According to SevenNet-l3i5 (machine-learned potential), the (10-10) surface of hexagonal Pt2Si3 (P6_3/mmc, hexagonal) (6.8 Å film) has a surface energy of 1.3 J/m2.
According to r²SCAN, the (001) surface of Pd3AgZn (C2/m) (21.1 Å film) has a calculated band-gap energy of 0.0 eV.
At the HSE level, the (010) surface of orthorhombic MgHg2SSe2 (Cmc2_1, orthorhombic) (10.9 Å film) shows a surface energy of 0.3 J/m2.
At the AM05 level, the (100) surface of tetragonal LaPd5Ag2 (I4/mmm, tetragonal) (6.2 Å film) (remark: doubtful: it includes the strain energy of another functional's geometry) shows a surface energy of 1.4 J/m2.
According to r²SCAN, the (11-20) surface of rhombohedral MgTiN2 (R-3m, rhombohedral) (13.5 Å film) has an EA of 3.3 eV.
According to optB88-vdW, the (100) surface of orthorhombic PtZn3 (Pmmn, orthorhombic) (6.5 Å film) (remark: doubtful: it includes the strain energy of another functional's geometry) has a surface energy of 1.3 J/m2.
According to GGA-PBEsol, the (001) surface of cubic EuPtGe (P2_13, cubic) (6.5 Å film) has a net spin moment of 2.3 μB/atom.
According to HSE03, the (11-20) surface of hexagonal VNiGa (P-6m2, hexagonal) (8.1 Å film) has a calculated band-gap energy of 0.0 eV.
At the GGA-PBEsol level, the (11-20) surface of rhombohedral ordered Hg0.6Zn0.4Te (R3m, rhombohedral) (9.0 Å film) shows an EA of 4.1 eV.
According to r2SCAN+SOC, a neutral Bi vacancy (V_Bi) (site 2 of 2) in monoclinic Sc4PAsBi2 (P2/m, monoclinic) (32-atom cell) has a DOS near EF (about ±0.4 eV) of 0.381 states/eV per atom.
According to r2SCAN+rVV10, the (001) surface of LuB12 (Fm-3m) (3.7 Å film) has a surface energy of 4.0 J/m2.
According to GGA-PBEsol, a Ta atom occupying a Sc lattice site (Ta_Sc) in hexagonal ScAgGa (P6_3/mmc, hexagonal) (1 in 12) has an energy of substitution of 1.5 eV.
At the r²SCAN level, an In atom occupying a Si lattice site (In_Si) in monoclinic KLaSiSe4 (P2_1, monoclinic) (1 in 4) shows an energy of substitution of 1.4 eV.
At the r²SCAN level, an O atom occupying a N lattice site (O_N) (next to 3 Hf and 3 Ti) in rhombohedral HfZrTi2N4 (R-3m, rhombohedral) (25% O) shows a cell parameter a of 3.130 angstrom, an average distance from the dopant site to its 6 nearest neighbors of 2.289 angstrom and a relative change in volume per atom of 0.864 %.
According to HSE, orthorhombic MgZnC2N4 (I2_12_12_1, orthorhombic) has an atomic volume of 14 Å^3/atom.
At the r²SCAN level, the (11-20) surface of rhombohedral Cr2C (R-3m, rhombohedral) (5.5 Å film) shows a DOS near EF (about ±0.2 eV) of 1.086 states/eV per atom.
At the GGA-PBEsol level, a Sb atom occupying a Si lattice site (Sb_Si) (12-fold site) in C49-TiSi2 (1 in 36) shows a DOS near EF (about ±0.4 eV) of 0.312 states/eV per atom.
At the r²SCAN level, a neutral Bi antisite on the Y site (Bi_Y) in rhombohedral LaYBiTe (R3m, rhombohedral) (52-atom cell) shows an average outward relaxation of the first-neighbor shell around the defect of 0.160 angstrom and a largest displacement magnitude among host-lattice atoms of 0.323 angstrom.
At the GGA-PBEsol level, tetragonal TiWRu3Co3 (P-4m2, tetragonal) shows a DOS near EF (about ±0.4 eV) of 1.091 states/eV per atom.
According to MACE-MPA-0 (machine-learned potential), rhombohedral Ga4AlP3As2 (R3m, rhombohedral) has a formation energy per atom of -0.4 eV/atom.
According to DD-r2SCANH, a Ge atom occupying a Si lattice site (Ge_Si) in MgSiO3 post-perovskite (1 in 6) has a calculated largest energy gap near the Fermi level of 8.157 eV and a calculated energy gap between occupied and unoccupied states of 8.157 eV. Measurements on undoped MgSiO3 (enstatite, Pbca) find a band gap of 8.8 eV (300 K, normal-incidence specular reflectance).
According to GGA-PBEsol, monoclinic LaCu2F6 (C2/m, monoclinic) has a DOS near EF (about ±0.2 eV) of 0.304 states/eV per atom, an electron spin polarization in an energy window around EF of -100 %, a modulus of rigidity (Hill average) of 14.55 GPa, a VRH Young's modulus of 39.66 GPa, a largest local magnetic moment (spin contribution) of 0.411 μB and a Voigt-Reuss-Hill Poisson ratio ν_VRH of 0.362.
According to HSE, the (001) surface of HfVGe (P4/nmm) (14.4 Å film) (remark: doubtful: it includes the strain energy of another functional's geometry) has a surface energy of 2.4 J/m2.
According to GGA-PBEsol, a neutral In self-interstitial (In_i) in tetragonal InCuFe2Se4 (I-42m, tetragonal) (32-atom cell) has a DOS near EF (about ±0.4 eV) of 0.656 states/eV per atom, an electron spin polarization in an energy window around EF of 2.09 %, a total magnetic moment per cell of 0.165 μB and a largest local magnetic moment (spin contribution) of 2.736 μB.
At the r2SCAN+D3(BJ) level, La substituting for Hf in HfS3 (P21/m) (1 in 8) shows a cell parameter a of 5.128 angstrom, a length of lattice vector b of 3.665 angstrom, a c lattice constant of 9.118 angstrom, an average distance from the dopant site to its 8 nearest neighbors of 2.902 angstrom and a relative change in volume per atom of 4.261 %.
According to GGA-PBEsol, tetragonal Co2AgAl3 (P4/mmm, tetragonal) has a DOS near EF (about ±0.2 eV) of 0.533 states/eV per atom, a modulus of rigidity (Hill average) of 68.15 GPa, a VRH Young's modulus of 177.7 GPa, an elastic stiffness c11 of 263.8 GPa, an elastic stiffness c12 of 90.29 GPa and an elastic stiffness c13 of 128.6 GPa.
At the GGA-PBEsol level, the (100) surface of monoclinic SrAl2TiO6 (C2/c, monoclinic) (7.8 Å film) shows an EA of 2.5 eV.
At the HSE level, tetragonal Ni2AgSi (P4/mmm, tetragonal) shows a DOS near EF (about ±0.2 eV) of 0.249 states/eV per atom and a mean Fermi speed of 8.085 10⁵ m/s.
According to MS0, monoclinic Zn3HgGe2Te8 (C2, monoclinic) (remark: doubtful: it includes the strain energy of another functional's geometry) has a formation energy per atom of -0.2 eV/atom.
At the r²SCAN level, a neutral Y vacancy (V_Y) in tetragonal CaYPd6 (P4/mmm, tetragonal) (32-atom cell) shows an average outward relaxation of the first-neighbor shell around the defect of -0.077 angstrom and a largest displacement magnitude among host-lattice atoms of 0.078 angstrom.
At the r2SCAN+D3(BJ)-ATM level, the (001) surface of Ti3CuAl2 (P2/m) (6.8 Å film) shows a surface energy of 2.1 J/m2.
At the r²SCAN level, monoclinic Li4Ba2SrCaBi4 (C2/m, monoclinic) (remark: doubtful) shows an average electron effective mass of 0.37 m0.